Calculations on Co2N [Pnnm] (+2.4% biaxial strain in the (001) plane, other dimensions held) with PET-OMAD-S (machine-learned potential) (remark: without LO-TO splitting) yield a highest Γ-point phonon frequency of 583 1/cm.
Calculations on WNbSSe3 [P3m1, #156] with optPBE-vdW yield a lowest zone-centre optic mode frequency (negative when imaginary) of 18.07 1/cm.